Simulation summary

Crystal & System & Functional & Remark & Result \\
\hline
bare W(110) & reaction HfCl4 → HfCl3* + Cl* at a full inhibitor layer of isopropanol (bound by iPrOH → C3H7O* + ½ H2; 4.0 per nm²), 1.48 nm² cell, gas at 10 Pa & transition-state theory on rev-vdW-DF2//r2SCAN+rVV10 & not checked against measurements; from a constrained structure, not a true saddle; the inhibitors move aside, over an unknown barrier; the product can fall back, so it assumes a further step that takes 1 s; the top may be a constrained point on the way into the layer; with estimated vibrations & base-10 logarithm of the per-site net rate in s⁻¹ at 150 °C, assuming no competing reactions -10.5; base-10 logarithm of the per-site net rate in s⁻¹ at 250 °C, assuming no competing reactions -8.6; base-10 logarithm of the per-site net rate in s⁻¹ at 350 °C, assuming no competing reactions -8.6 \\
a-SiO2 with an OH site density of 4.1 sites/nm² & reaction O-H* + Hf(MeCp)2Me2 → O-Hf(MeCp)2Me* + CH4 (Hf(MeCp)2Me2 = dimethylbis(methylcyclopentadienyl)hafnium) at a full inhibitor layer of (dimethylamino)trimethylsilane (bound by SiMe3(NMe2) + H* → SiC3H9* + C2H7N; 2.8 per nm²), less one molecule per cell,, supercell area 1.45 nm², p_gas = 10 Pa & transition-state theory on r2SCAN+rVV10 & not checked against measurements; one patch of a glass that a learned potential made; the slab has a lower form; with estimated vibrations & base-10 logarithm of the per-site net rate in s⁻¹ at 150 °C, assuming no competing reactions -6.4; base-10 logarithm of the per-site net rate in s⁻¹ at 250 °C, assuming no competing reactions -5.6; base-10 logarithm of the per-site net rate in s⁻¹ at 350 °C, assuming no competing reactions -5.1 \\
amorphous Si3N4 with surface densities of 4.3 NH2 and 4.3 NH per nm² & reaction [C11H19O2]* + HfCp(NMe2)3 → NMe2* + [C11H19O2]Hf(C5H5)(NMe2)2 (HfCp(NMe2)3 = (cyclopentadienyl)tris(dimethylamido)hafnium) at a full inhibitor layer of 2,2,6,6-tetramethyl-3,5-heptanedione (enol) (bound by Hthd + NH2* → C11H19O2* + NH3; 1.7 per nm²), less one molecule per cell,, supercell area 1.16 nm², p_gas = 10 Pa & transition-state theory on ωB97M-V//r2SCAN+rVV10 & not checked against measurements; from a constrained structure, not a true saddle; its edge-sharing tetrahedra may be unusually reactive; one patch of a glass that a learned potential made; the final products' energy is unknown; the reference layer relaxed to a lower form; the slab has a lower form; with estimated vibrations & base-10 logarithm of the per-site net rate in s⁻¹ at 150 °C, assuming no competing reactions -56.1; base-10 logarithm of the per-site net rate in s⁻¹ at 250 °C, assuming no competing reactions -46.3; base-10 logarithm of the per-site net rate in s⁻¹ at 350 °C, assuming no competing reactions -39.7 \\
bare Cu(111) & reaction Si2Cl6 → Si(SiCl3)Cl2* + Cl* at a full inhibitor layer of butanethiol (bound by BuSH → C4H9S* + ½ H2; 6.1 per nm²), less one molecule per cell,, 1.48 nm² cell, gas at 10 Pa & transition-state theory on optB88-vdW//r2SCAN+rVV10 & not checked against measurements; a product has no bond to the surface, and might desorb; the product can fall back, so it assumes a further step that takes 1 s; with estimated vibrations & base-10 logarithm of the per-site net rate in s⁻¹ at 250 °C, assuming no competing reactions -14.2; base-10 logarithm of the per-site net rate in s⁻¹ at 400 °C, assuming no competing reactions -13.8; base-10 logarithm of the per-site net rate in s⁻¹ at 550 °C, assuming no competing reactions -13.5 \\
bare Mo(110) surface & reaction imidazole → C3H3N2* + H* (by C-H scission), supercell area 1.12 nm², p_gas = 10 Pa & transition-state theory on r2SCAN+rVV10 & this method missed its lab check on sticking probabilities; an upper limit; no saddle was found & base-10 logarithm of the per-site net rate in s⁻¹ at 150 °C, assuming no competing reactions 4.5; base-10 logarithm of the per-site net rate in s⁻¹ at 250 °C, assuming no competing reactions 4.4; base-10 logarithm of the per-site net rate in s⁻¹ at 350 °C, assuming no competing reactions 4.4; base-10 logarithm of the per-site net rate in s⁻¹ at 450 °C, assuming no competing reactions 4.4 \\
bare Ru(0001) surface & reaction [C2H4S2]H* + Ru(EtCp)2 → [C2H4S2]Ru(EtCp)* + EtCpH (Ru(EtCp)2 = bis(ethylcyclopentadienyl)ruthenium) at a full inhibitor layer of 1,2-ethanedithiol (bound by ethanedithiol → C2H5S2* + ½ H2; 3.2 per nm²), supercell area 1.57 nm², p_gas = 10 Pa & transition-state theory on r2SCAN+rVV10 & not checked against measurements; other bonds change too; with estimated vibrations & base-10 logarithm of the per-site net rate in s⁻¹ at 150 °C, assuming no competing reactions -14.9; base-10 logarithm of the per-site net rate in s⁻¹ at 250 °C, assuming no competing reactions -12.4; base-10 logarithm of the per-site net rate in s⁻¹ at 350 °C, assuming no competing reactions -10.6 \\
a-Al2O3 with an OH site density of 7.2 sites/nm² & reaction [C5H7O2]* + AlMe2(OiPr) → Me* + [C5H7O2]AlMe(OiPr)* (AlMe2(OiPr) = isopropoxodimethylaluminium) at a full inhibitor layer of acetylacetone (enol) (bound by Hacac + OH* → C5H7O2* + H2O; 3.6 per nm²), supercell area 1.11 nm², p_gas = 10 Pa & transition-state theory on r2SCAN+rVV10 & not checked against measurements; a higher saddle may lie on the way; a product has no bond to the surface, and might desorb; an unconfirmed saddle; one patch of a glass that a learned potential made; the slab has a lower form; with estimated vibrations & base-10 logarithm of the per-site net rate in s⁻¹ at 150 °C, assuming no competing reactions -14.6; base-10 logarithm of the per-site net rate in s⁻¹ at 250 °C, assuming no competing reactions -11.2; base-10 logarithm of the per-site net rate in s⁻¹ at 350 °C, assuming no competing reactions -10.1 \\
a-HfO2 with an OH site density of 6.7 sites/nm² & reaction O-H* + HfCpCl3 → O-Hf(C5H5)Cl2* + HCl (HfCpCl3 = trichloro(cyclopentadienyl)hafnium), supercell area 1.19 nm², p_gas = 10 Pa & transition-state theory on r2SCAN+rVV10 & this method missed its lab check on sticking probabilities; from a constrained structure, not a true saddle; one patch of a glass that a learned potential made; with estimated vibrations & base-10 logarithm of the per-site net rate in s⁻¹ at 150 °C, assuming no competing reactions -0.9; base-10 logarithm of the per-site net rate in s⁻¹ at 250 °C, assuming no competing reactions 1.7; base-10 logarithm of the per-site net rate in s⁻¹ at 350 °C, assuming no competing reactions 3.3; base-10 logarithm of the per-site net rate in s⁻¹ at 450 °C, assuming no competing reactions 3.9 \\